DFT-PBEsol gives F replacing O in antiperovskite K3AuO (1 in 7) a calculated maximum gap around the Fermi energy of 0.535 eV and a calculated HOMO-LUMO energy gap ΔE_HL of 0.000 eV.

DFT-r2SCAN predicts that the (11-20) face of Cu4Al3 (R-3m) (4.0 Å film) has a density of electronic states g(E) within roughly 0.2 eV on either side of the Fermi level of 0.329 states/eV per atom.